DFT results

Calculations on the (Mg_Al + Zr_Al) complex in sapphire (Al2O3) (charge -1, spin 1/2, about C1 symmetry, nucleus: Mg with 6 O at 1.92 to 2.13 Å, part of the defect, 2.83 Å from the atom with the most spin) with hybrid DFT (HSE06) (remark: the isotropic part lacks core polarization) yield an isotropic hyperfine constant a(²⁵Mg) of 0.18 MHz and an anisotropic ²⁵Mg hyperfine coupling constant b (A∥ = a + 2b) of -0.21 MHz.